DFT results

## aqueous [SeO3]²⁻, trigonal pyramidal, singlet
ωB97M-V/SMD//B3LYP-D4 with no outer waters results
Se–oxo Wiberg bond index: 0.95